DFT results

When zinc-blende indium(III) antimonide ((110) biaxial strain, ε = -0.8%) is calculated with r²SCAN, the energy relative to the unstrained cell is 1.116 meV/atom and the mean in-plane stress, positive in tension is -0.671 GPa.
When Sr2AgAuBi2 (space group P-4m2) (under uniaxial strain of +1% in the [100] direction) is calculated with PET-OMat-S (machine-learned potential), the energy relative to the unstrained cell is 0.515 meV/atom and the uniaxial stress, positive in tension is 0.484 GPa.